[HSE] SiO2 on Si(001) (model 2), Si atom (bonded to 1 O at 1.62 Å, 1 H at 1.70 Å and 2 Si at 2.33 to 2.41 Å; bonded to the added H; 1.7 Å into the Si from the interface) at interstitial H (charge +1; 2.5 Å into the Si from the interface) in a stack (remark: one small model of the interface): net charge on Si from ground-state IAO population analysis = 0.78 e